Compound; Symmetry; Case; Functional; Remark; Result
Ag2As2S3Te3; Cm, No. 8; -; MACE-MPA-0 (machine-learned potential); without LO-TO splitting; highest zone-center phonon frequency 336 cm-1
cubic CsPbBr3; Pm-3m, No. 221; -1% (111) biaxial strain; AM05; -; "energy relative to the unstrained cell 0.548 meV/atom; mean in-plane stress, positive in tension -0.198 GPa"
cadmium dolomite (MgCdC2O6); -; [1-100]–[0001] shear strain: +3.6%; DFT (PBE); -; "energy relative to the unstrained cell 1.613 meV/atom; shear stress 1.335 GPa"
PbBrI; P3m1, No. 156; -0.8% (0001) biaxial strain; DFT-LDA; -; volume 34.5 Å³/atom
Mg4CuGaO6; P2/m, No. 10; at a pressure of 8 GPa; mBJ; -; theoretical band gap 0.95 eV
WMoSe4; -; two-dimensional structure, in the WMoS4 lattice; r2SCAN meta-GGA; -; electron affinity 3.74 eV
ScGa2In3N6; C2/m, No. 12; +3% [001] uniaxial strain, lateral dimensions fixed; DFT (PBEsol); -; mean electron effective mass 0.12 m_e
InGaAl2O6; R3, No. 146; -; DFT (PBEsol); without LO-TO splitting; highest zone-center phonon frequency 678 cm-1